Simulation summary

Co3Pt (space group Imm2) by GGA-PBEsol => formation enthalpy -0.03 eV/atom
Ru2ScKO6 (space group P4/mmm), at 12 GPa by AM05 => computed energy gap 0.00 eV